DFT results

Compound & Theory & Valence-band offset (film minus the substrate) [eV] & Conduction-band offset (film minus the substrate) [eV] \\
\hline
Fm-3m Xe(110) on Immm Rb2PtS2(011) & r2SCAN+rVV10 with HSE06 band edges & -4.60 & -0.0388 \\
I$\bar{4}$2m Cu$_{2}$ZnSiTe$_{4}$(001) covered by I$\bar{4}$ ZnIn$_{2}$Se$_{4}$(100) & r2SCAN+rVV10 with HSE06 band edges & -1.91 & -0.971 \\
P2/c MgWO$_{4}$(010) covered by Fm$\bar{3}$m PbTe(110), coincidence cell 2 & r2SCAN+rVV10 with HSE06 band edges & 3.18 & -1.25 \\
R$\bar{3}$m CuInO$_{2}$(11$\bar{2}$0) covered by I$\bar{4}$2d CuInTe$_{2}$(103) & r2SCAN+rVV10 with HSE06 band edges & 0.595 & -0.260 \\